Formula & Case & Method & Remark & Adsorption energy, defined as E(adsorbate/surface) − E(surface) − E(free adsorbate) [eV] \\
\hline
SiH2 on fluorinated α-Al2O3(0001) with 15.3 bridging F/nm² & non-dissociative adsorption, θ = 0.73 nm⁻² & ωB97M-V//r2SCAN+rVV10 & not checked against measurements; at best metastable, as a reacted form is lower in r2SCAN+rVV10 & -0.30 \\